DFT results

formula	space group	method	average Bader volume of Pt [Å^3]	average Bader volume of Sc [Å^3]	average Bader volume of Se [Å^3]
Sc6PtSe5	C2/m, no. 12	DFT (r2SCAN)	33.2	11.3	29.8